compound, case, theory, "mean distance from Si to 3 Ge neighbours (for the defect's Si, 64-site cell, one k-point) [Å]"
diamond-cubic germanium, "Sb-Si pair (Sb_Ge–Si_Ge), at the measured lattice, charge +1, C3v symmetry", HSE06, 2.400